DFT results

Compound & Symmetry & System & Theory & Remark & Result \\
\hline
Se-doped Si (Fd-3m, 3.9×10²⁰ cm⁻³, 0.781 at.% substitutional Se) & - & without spin-orbit coupling, periodic arrangement of neutral dopant atoms, undoped bulk r2SCAN cell dimensions & LAK on r2SCAN geometries & not checked against measurements; its carriers are neither clearly free nor bound; the conduction band edge is ill-defined & shift of the lowest split CBM level upon doping -0.210 eV; spectral weight of the lowest sublevel of the split CBM 44 %; doping-induced energy shift of the second level from the bottom of the split CB edge manifold 0.031 eV; spectral weight (split conduction band edge, 2nd-lowest level) 33 %; shift ΔE of the third-lowest CBM-derived level upon doping 0.197 eV; spectral weight of the third-lowest component of the split conduction band edge 22 % \\
diamond cubic Si & - & Sb at a substitutional site neighboring Au at a substitutional site (SbSi–AuSi), charge 0, spin 1, about C3v symmetry, nucleus: Si with 4 Si at 2.36 Å, 7.69 Å from the atom with the most spin, mean of 6 alike & PBEsol on HSE06 geometries & the ground state is unsure & ∫(ρ↑ − ρ↓) dV over the atom's Voronoi cell 0.016 electrons \\
monolayer SnS in the SnS-type structure & - & at -1% biaxial strain, in a form that is relaxed from a start with the two planes slid opposite ways, and the metals close together between the chalcogens, on the polar form's lattice & r²SCAN & not checked against measurements & relative energy (polar phase set to zero) 350.99 meV per 4-atom cell \\
non-crystalline Ta$_3$N$_5$ & - & one He atom & rev-vdW-DF2 on r2SCAN+rVV10 geometries & not checked against measurements; a learned potential made the glass; in some cells counted from a lower form of the glass & insertion energy at the most favorable site (from the gas phase, negative when bound, median across 5 cells) 0.26 eV \\
elementary step CH$_3$F* → CH$_3$* + F* on the Si-terminated ZrSi$_2$(021) surface, axes c < a < b & - & - & harmonic transition-state theory on rev-vdW-DF2 & this method missed its lab check on barriers; a structure isn't fully relaxed & log10 of the forward rate constant in s⁻¹ at 200 °C 5.9; log10 of the forward rate constant in s⁻¹ at 300 °C 7.2; log10 of the forward rate constant in s⁻¹ at 400 °C 8.2; lg(k$_{rev}$/s⁻¹) at 300 °C, site-normalised, unit coverages -15.3; log10 of the reaction probability per incident gas molecule at 300 °C -5.4 \\
fluorine substituting for oxygen in amorphous indium gallium zinc oxide (In:Ga:Zn = 3:1:2) & - & - & r²SCAN & a learned potential made the glass; not checked against measurements; the sites that gave a value needn't be typical; some of the neutral vacancies are shallow in r2SCAN, and may ionise in a larger cell & standard deviation over sites of the Fermi level, counted upwards from the conduction band minimum, at which the ion takes two electrons and parts into a neutral O vacancy and a distant ion (charge +1) 0.29 eV \\
Ta(CH$_3$)$_3$Cl$_2$/Al$_3$Ta(110) (Al termination, CH$_3$ precoverage 7.2 nm⁻²) & - & supercell area of 1.4 nm² & r2SCAN+rVV10//rev-vdW-DF2 & the same calculation in rev-vdW-DF2 missed its lab check on clean surfaces; the layer has a lower arrangement that the search missed & E$_{ads}$ (negative if bound) -0.46 eV \\
MoO$_2$Cl$_2$ molecule adsorbed on the bare (001) facet of W$_2$N in the tetragonal β-Mo$_2$N structure & - & molecular adsorbate, areal density 0.68 nm⁻² & r2SCAN+rVV10 & the surface is metastable, as it has a lower form & surface preparation energy (distortion to the adsorption geometry) 0.76 eV; adsorbate deformation energy 5.31 eV; interaction term of the adsorption energy, with adsorbate and surface in their deformed geometries -13.02 eV; adsorption energy contribution from nonlocal vdW correlation -0.71 eV; zero-point vibrational energy difference upon adsorption 0.04 eV; maximum adsorbate vibrational wavenumber (harmonic approximation) 699 cm⁻¹ \\
cubic Nb & Im-3m & shear plane (110), shear direction [1-10], remaining stresses zero & r²SCAN & past the first instability in r2SCAN & normal strain ε$_n$ across the shear plane at γ = 7% 2.2 %; normal strain ε$_n$ across the shear plane at γ = 10.5% 2.0 %; normal strain ε$_n$ across the shear plane at γ = 14% 2.6 %; normal strain ε$_n$ across the shear plane at γ = 17.5% 3.9 %; normal strain ε$_n$ across the shear plane at γ = 19.2% 4.5 %; normal strain ε$_n$ across the shear plane at γ = 21% 5.4 % \\
reaction Rh(C2H4)2(acac)* → Rh(CH3C(O)CHC(CH2)O)(C2H4)2* + H* on Rh(111) precovered with 10.2 H per nm² & - & 1.57 nm² cell, acac: acetylacetonate & harmonic transition-state theory on rev-vdW-DF2 & this method missed its lab check on clean surfaces' barriers; any barrier to entering the layer is left out; may be too fast, as any rise to the separated fragments isn't counted & base-10 logarithm of the reaction probability per incident gas molecule at 300 °C, if not blocked by the layer 0.0 \\
clean GaN(11-20) & - & neutral P atom on N's site, 1.14 nm² cell & ωB97M-V//r2SCAN+rVV10 & r2SCAN+rVV10 missed its lab check & segregation energy E(top atomic layer) − E(atomic layer 5) -2.67 eV; ΔE$_{seg}$, 5th → 2nd atomic layer (< 0 if favourable) -0.37 eV; ΔE$_{seg}$ from the 5th to the 3rd atomic layer (negative favours segregation) -0.25 eV; energy change on moving the substituent from the fifth atomic layer to the fourth (negative if favourable) -0.05 eV \\
BaZrO$_3$ perovskite with combined La_Ba and K_Ba substitution (1 and 1 per 8 f.u.) & - & lowest-energy ordering found, stress-free, P-4m2 symmetry, pseudocubic a ≤ b ≤ c, single-domain clamped crystal at 0 K & DFT-LDA & not checked against measurements & large-signal permittivity along b over ±1 MV/cm 44.3; induced polarization ΔP along b at E = 1 MV/cm 3.84 μC cm⁻²; b-axis energy storage density (ESD) at 1 MV/cm 1.93 J/cm³ \\
SiO$_2$(101) (α-cristobalite, 4.9 single silanols/nm²) & - & band of the Si-O stretch of OH bonded to Si (mixed with the bend of OH bonded to Ge; motion of the slab's own bonds; 4 modes per cell) at the reacting site before the step Ge-O-H* + Hf(NMe2)4 → Ge-O-Hf(NMe2)3* + HNMe2 (earlier: GeCl4 binds at O-H and loses Cl as HCl, then H2O replaces the grafted group's Cl with OH, releasing HCl (three times)), 1.6 nm² surface cell & r2SCAN+rVV10 & - & average length of the bonds undergoing the stretching vibration 1.627 angstrom; Cartesian force constant of the bonded pair projected onto the bond axis 26.4 eV/Å²; assigned motion's contribution to the vibrational band 59 % \\
amorphous In-Ga-Zn oxide (In:Ga:Zn = 1:1:2) & - & Ga atom (bonded to 4 O; 3.98 Å from the defect) at interstitial H (charge +1; as a hydroxyl; nearest metals In at 2.7 Å, In at 2.8 Å, Zn at 2.9 Å, Zn at 2.9 Å and Ga at 3.1 Å) & r²SCAN & such values missed their lab check; a learned potential made the glass & C_Q (e²qQ/h) of ⁷¹Ga -12.3 MHz; electric field gradient asymmetry parameter 0.69 \\
amorphous In-Ga oxide (In:Ga = 2:1) & - & Ga atom (with a share of the trapped electrons; neighbours O at 1.90, 1.90 and 1.91 Å; nearest metal In at 2.76 Å; 1.7 Å from the defect) at an O vacancy holding one H (charge -1; as H on metal; the missing O was bonded to 1 In and 2 Ga; nearest metals Ga at 1.7 Å, Ga at 1.9 Å, In at 1.9 Å, In at 3.2 Å and In at 3.3 Å) & LAK ΔSCF on r2SCAN geometries & not checked against measurements; a learned potential made the glass; it may ionize in a larger cell; metals trap two of the electrons, and in HSE06 such forms are almost never as stable as charge +1; without the cell's charged background, about 0.2 eV higher per unit of positive charge & Ga 2p chemical shift in binding energy, referenced to the average of all Ga sites in the defect-free film -0.59 eV \\
m-phase ZrO$_2$ (P21/c) containing magnesium at 6.25% and tantalum at 12.5% of all cations & - & zero pressure, one Zr$_{26}$Ta$_4$Mg$_2$O$_{64}$ SQS & r2SCAN+rVV10 & - & average transverse effective charge Z*$_T$ of Ta 6.19 e; average transverse effective charge Z*$_T$ of Zr 5.30 e; average transverse effective charge Z*$_T$ of Mg 2.42 e; average transverse effective charge Z*$_T$ of O -2.62 e \\
cubic AsB & - & Si at the B position neighboring C at the As position (SiB–CAs), charge 0, C3v symmetry, local vibrational mode: the 7th highest of 9, 2-fold degenerate, in a phonon gap & r²SCAN & - & fraction of the mode's kinetic energy localized on the defect's Si atom 0.54; fraction of the mode's kinetic energy localized on the defect's C atom 0.10; mode KE fraction on one B at 1.72 Å from defect C (max. of 3 values) 0.07; 2nd highest kinetic energy distribution (KED) fraction among the 3 boron atoms 1.72 Å from the defect's carbon 0.07; fraction of the mode's kinetic energy on a B atom 1.72 Å from the defect's C atom (3rd largest fraction among 3 such atoms) 0.07; fractional contribution to the mode's kinetic energy from the largest contributor of 3 arsenic atoms 2.33 Å from the defect's silicon 0.04 \\
ferroelectric LiO$_3$Ta & R3c & Re at the Ta position (ReTa) & DD-RSH-CAM & spin-orbit coupling matters here, and is left out; less sure for a partly filled d or f shell; a charge may not be stable & (+/0) charge transition level above the VBM 3.60 eV; (+/0) charge transition level below the CBM 2.94 eV; (0/-) charge transition level above the VBM 3.84 eV; (0/-) charge transition level below the CBM 2.70 eV \\
bare Ir(111) substrate & - & ordered monolayer of the phosphonic acid C10H6F17O3P (R-PO(OH)2 → RPO3H* + ½ H2, R = 1H,1H,2H,2H-perfluorodecyl), 2-molecule cell, 3.14 molecules/nm² & r2SCAN+rVV10 on rev-vdW-DF2 geometries & this kind of calculation missed its lab check; such changes were mostly too negative & ΔΦ -0.28 eV \\
Si dangling bond bonded to two Si atoms and one Ge atom near the SiO$_2$/strained Si$_{0.75}$Ge$_{0.25}$(110) interface, Si$_{0.75}$Ge$_{0.25}$ at the in-plane lattice constant of Si & - & 0.8 Å into the Si0.75Ge0.25 from interface 2, total charge +1, reaction: Si-H + H in a bond of the channel → bare Si + H2 & HSE & one path at one site in one model; an end point may not be fully relaxed; the reactants have a lower arrangement; this method missed its lab check & energy of the reaction's starting state measured from an isolated uncharged dangling bond, H$_2$ in vacuum and a hole at the Si$_{0.75}$Ge$_{0.25}$ valence-band top 0.09 eV \\
an extra Ag atom in hydrogenated amorphous silicon carbonitride (SiCN:H) with 39% H & - & charge +2, Fermi level at mid-gap, mean over cells' lowest sites & PBEsol on r2SCAN geometries & not checked against measurements; the glass is a bond-switching model; charge or spin leaves the guest in some cells & dissolution energy relative to bulk Ag 4.64 eV; insertion energy relative to an isolated Ag atom 1.55 eV \\
rock salt AlN with Li on 12.5% of the cation sites and Si on 25% of the cation sites & - & stress-free, one quasi-random Al30Si12Li6N48 cell & r2SCAN+rVV10 & not checked against measurements & a 4.003 angstrom \\
the gas-phase protolysis MoO2(OH)Br + H2O → MoO2(OH)2 + HBr & - & - & PBE0-D3(BJ)//ωB97X-D3(BJ) & the same calculation in ωB97M-V missed its lab check on transition metals' reaction enthalpies & reaction enthalpy ΔH$_r$ (298 K) 32.5 kJ/mol \\
antipolar orthorhombic (Pbca) ZrO2 with In on 6.25% of the cation sites and compensating vacancies on 1.56% of the O sites & - & clamped to the polar phase's (111) plane at +2% biaxial strain, in its own lowest orientation, one quasi-random Zr30In2O63 cell & HSE06 on r2SCAN+rVV10 geometries & not checked against measurements & calculated band gap (counting any defect levels) 5.00 eV \\
reactant complex of the gas-phase ligand exchange TiCpCl3 + Al(CH3)3 → Ti(CH3)Cl3 + Al(CH3)2Cp & - & spin-zero state & r2SCAN-D4//ωB97X-D3(BJ) & not checked against measurements & ΔH(298 K) relative to separated reactants -36.2 kJ/mol \\
(111)-oriented bixbyite-phase In$_2$O$_3$ with HCl adsorbed on its previously bare surface at an areal density of 6.8 nm⁻² & - & reaction HCl(g) → HCl(surface, split or whole), 1.78 nm² supercell & HSE06//r2SCAN+rVV10 & not checked against measurements; a rebuilt layer, which a real surface needn't reach & mean reaction energy between zero coverage and this coverage -1.44 eV; interval-averaged reaction energy (coverage from 5.1/nm² to the current coverage) -1.27 eV \\
reaction Cu(hfac)(cod)* → Cu(hfac)* + cod* on Al-terminated θ-CuAl2(001) precovered with 15.9 Al per nm² & - & 1.83 nm² cell, cod: 1,5-cyclooctadiene, hfac: hexafluoroacetylacetonate & optB88-vdW//rev-vdW-DF2 & the same calculation in rev-vdW-DF2 missed its lab check on clean surfaces' barriers; the saddle has no imaginary mode on a rigid slab; the surface itself rearranges & apparent activation energy relative to the gas-phase reactant -2.70 eV \\
CH$_3$CH$_2$OH(ads) → CH$_3$CH$_2$O(ads) + H(ads) on Ru(0001) with 1.3 nm⁻² of preadsorbed 1,5-cyclooctadiene & - & 1.59 nm² cell, cod: 1,5-cyclooctadiene & harmonic transition-state theory on optB88-vdW//rev-vdW-DF2 & the same calculation in rev-vdW-DF2 missed its lab check on clean surfaces' barriers; any barrier to entering the layer is left out & base-10 logarithm of the reaction probability per incident gas molecule at 300 °C, if not blocked by the layer -1.5 \\
Ga-P bond breaking by H$_3$PO$_4$(aq) in GaP modeled as a Ga(OH)$_2$(H$_2$O)-PH$_2$ cluster & - & 2 additional explicit water molecules, 1 M etchant, pathway in which the metal first binds the incoming group & LC-ωPBE-D3(BJ)/SMD//B3LYP-D4 & this method missed its lab check; includes the metal's uptake of water; the metal may hold too few waters & relative Gibbs energy of the pre-reactive complex (25 °C, separated reactants as zero) -27.1 kJ/mol; ΔG‡(TS1) vs. separated reactants (Ga–O formation, 25 °C) 6.1 kJ/mol; ΔG(INT1) at 25 °C relative to separated reactants (scissile bond intact, incoming non-water ligand coordinated to the metal) -46.2 kJ/mol; relative Gibbs energy of TS2 (2 H transfers, 25 °C, separated reactants = 0) 5.4 kJ/mol; G(INT2) − G(separated reactants) at 25 °C (bond intact, new non-aqua ligand on the metal) -27.1 kJ/mol; Gibbs free energy of the product complex relative to the separated reactants at 25 °C -33.7 kJ/mol \\
TS of the addition reaction WOF$_4$(g) + HF(g) → W(OH)F$_5$(g) & - & singlet pathway & ωB97X-V & - & magnitude of the imaginary wavenumber 1129 cm⁻¹; Hirshfeld group charge Q of the atoms originating from the first reactant 0.00 e \\
tetragonal Si$_2$W & I4/mmm & W on Si's site paired with one Si vacancy & r2SCAN + transition-state theory with r2SCAN vibrations & this method missed its lab check on diffusion in compounds; uses lower magnetic states in which it wasn't relaxed & lg D of the defect itself, ⊥ c, 300 °C, D in cm² s⁻¹ -13.5 \\
GaN (wurtzite), Sr content 8.33% and Si content 8.33% of cation sites & - & cell relaxed to zero stress, single Ga$_{40}$Sr$_4$Si$_4$N$_{48}$ SQS, all units switched together via the layered hexagonal phase & r2SCAN+rVV10 & not checked against measurements & energy barrier for polarization reversal 459.3 meV per formula unit; E$_{reversed}$ − E$_{initial}$ (dopants fixed in place) -1.1 meV per formula unit; c-axis spontaneous polarization, half the polarization change on switching 131.2 μC cm⁻² \\